Computed values

According to r²SCAN+rVV10, the reaction O-Zr(NMe2)3* + H2O → O-Zr(NMe2)2(OH)* + HNMe2 (co-reactant's ligand exchange; following O-H* + Zr(NMe2)4 → O-Zr(NMe2)3* + HNMe2; the grafted Zr is bonded to one O and one OH of the surface) on amorphous InGaZnO₄ surface bearing 6.9 OH groups per nm² (1.16 nm² cell) (remark: one patch of a glass that a learned potential made) has a product-state bond length of the newly formed Zr–O bond of 2.06 angstrom.
At the r²SCAN+rVV10 level, the reaction O-Zr(NMe2)3* + H2O → O-Zr(NMe2)2(OH)* + HNMe2 (co-reactant's ligand exchange; following O-H* + Zr(NMe2)4 → O-Zr(NMe2)3* + HNMe2; the grafted Zr is bonded to two O of the surface) on hydroxylated monoclinic ZrO₂(-111) with 4.5 bridging OH/nm² (1.33 nm² cell) shows a product-state bond length of the newly formed Zr–O bond of 1.96 angstrom.
According to r²SCAN+rVV10, the reaction O-H* + Zr(NMe2)4 → O-Zr(NMe2)3* + HNMe2 (Zr(NMe2)4 = tetrakis(dimethylamido)zirconium) on amorphous Al2O3 with 7.2 OH per nm² (1.11 nm² cell) (remark: one patch of a glass that a learned potential made; the slab has a lower form) has a bond distance of the new Zr-O bond in the final state of 2.47 angstrom.
According to r²SCAN+rVV10, the reaction O-Zr(C5H5)(NMe2)2* + H2O → O-Zr(C5H5)(NMe2)(OH)* + HNMe2 (co-reactant's ligand exchange; following O-H* + ZrCp(NMe2)3 → O-Zr(C5H5)(NMe2)2* + HNMe2; the grafted Zr is bonded to one O of the surface) on OH-terminated α-cristobalite SiO₂(101), 4.9 single SiOH/nm² (1.63 nm² cell) has a product-state bond length of the newly formed Zr–O bond of 1.97 angstrom and a product-state bond length of the newly formed H–O bond of 0.98 angstrom.